Crystal & Space group & Case & Theory & Remark & Result \\
\hline
elemental silver (Ag) & - & slab cut parallel to the (001) plane, about 8 Å thick, with Pt for the outermost Ag & WC & doubtful & DOS near E_F (about ±0.2 eV) 0.894 states/eV per atom \\
tetragonal AuSn2 & I4/mmm & (001) face, 6.5 Å film & WC & - & DOS near E_F (about ±0.2 eV) 0.504 states/eV per atom \\
orthorhombic Ta2TiC3 & Immm & (001) face, 18.8 Å film & GGA-PBE & - & DOS near E_F (about ±0.2 eV) 0.322 states/eV per atom \\
tetragonal GaAl2 & I4/mmm & - & SCAN & - & DOS near E_F (about ±0.2 eV) 0.395 states/eV per atom \\
rock-salt InAs & Fm-3m & - & WC & - & DOS near E_F (about ±0.2 eV) 0.612 states/eV per atom; mean Fermi velocity ⟨v_F⟩ 7.929 10⁵ m/s \\
monoclinic Ti3Cr2N5 & C2/m & (100) face, 12.8 Å film & GGA-PBEsol & - & DOS near E_F (about ±0.2 eV) 0.402 states/eV per atom; spin polarisation near the Fermi level -21.73 %; highest spin magnetic moment among all atomic sites 1.730 μB \\
orthorhombic WMoSi4 & Cmmm & (100) face, 9.1 Å film & GGA-PBEsol & - & DOS near E_F (about ±0.2 eV) 0.456 states/eV per atom \\
Fe3Sn & P63/mmc & (0001) surface, 4.3 Å film & GGA-PBEsol & - & DOS near E_F (about ±0.2 eV) 1.116 states/eV per atom; spin polarisation near the Fermi level -68.67 %; highest spin magnetic moment among all atomic sites 2.433 μB \\